First-principles data

We ran MGGAC on monoclinic Y2Co2CIn2 (C2/m) and found that its density of states within about 0.2 eV of the Fermi level is 0.566 states/eV per atom.

We ran GGA-PBEsol on trigonal Y3Zn2Ga (P-3m1) (+2.4% equibiaxial strain in (0001), other strain components zero) and found that its density of states within about 0.2 eV of the Fermi level is 0.916 states/eV per atom, its energy relative to the unstrained cell is 13.10 meV/atom and its mean in-plane stress, positive in tension is 3.756 GPa.

We ran TM on trigonal Ni2Al3 (P-3m1) (using the Rh2Al3 cell parameters) and found that its density of states within about 0.2 eV of the Fermi level is 0.290 states/eV per atom.

We ran LDA on monoclinic Zr4RhPdP2 (Pm) and found that its density of states within about 0.2 eV of the Fermi level is 0.684 states/eV per atom.